{"formula": "YSc5S6", "sg": "C2/m", "xc": "PET-MAD-S 1.6 (machine-learned potential)", "remark": "without LO-TO splitting", "highest phonon wavenumber at q = 0 (without LO–TO splitting) [cm^-1]": 335}